{"formula": "amorphous Si40O70 (SiOₓ, x = 1.75)", "case": "reaction Si-O + HBr → Si-Br + H-O of one molecule with one Si-O bond, at one 1.62 Å bond picked as typical, with the attacked Si bonded to 4 O, and the leaving O to 2 Si at an angle of 127° to the bond", "xc": "r2SCAN on r2SCAN+rVV10 geometries", "remark": "not checked against measurements; the glass is a bond-switching model", "energy of the pre-reaction complex relative to the gas-phase molecule and the bare glass [eV]": 0.17}